Task: estimate the r2SCAN+rVV10 result for the band of the O-H stretch of hydrogen-bonded OH bonded to Si (the higher in wavenumber of 2 such; 2 modes per cell) on amorphous SiO2 with 4.1 OH/nm² (1.5 nm² cell) (remark: such values missed their lab check in r2SCAN+rVV10; one small patch, and a learned potential made the glass).
Answer: intensity-weighted harmonic frequency ΣI_iω_i/ΣI_i 3611 cm⁻¹ and harmonic frequency of the deuterated isotopologue (D replacing H) 2631 cm⁻¹

Task: estimate the DFT (PBEsol) result for the band of the O-H stretch of hydrogen-bonded OH bonded to Si (3 modes per cell) at the reacting site before the step O-H* + SiMe3(NMe2) → O-SiMe3* + HNMe2 on 4H-SiC(0001) with 1 ML of OH atop the surface Si atoms (1.0 nm² cell) (remark: an idealized termination).
Answer: intensity-weighted harmonic frequency ΣI_iω_i/ΣI_i 3466 cm⁻¹

Q: What does rev-vdW-DF2 give for the band of the As-H stretch of AsH2 bonded to Ge (the lower in wavenumber of 2 such; one mode per cell) at the reacting site after the step AsH3(g) → AsH2* + H* (at neighbouring atoms of two dimers in one row (bare Ge and bare Ge)) on clean 2×1-reconstructed Si(001) surface (2.4 nm² cell) (remark: the product may have lower forms)?
A: The ω_harm is 2022 cm⁻¹.

Task: estimate the rev-vdW-DF2 result for the band of the O-H stretch of OH bonded to Ge (3 modes per cell) at the reacting site before the step O-H* + MoO2Cl2 → O-MoO2Cl* + HCl on germanium (100)-(2×1) surface with one OH group and one hydrogen atom per dimer and the groups lined up on one side of the row (1.3 nm² cell).
Answer: intensity-weighted harmonic frequency ΣI_iω_i/ΣI_i 3622 cm⁻¹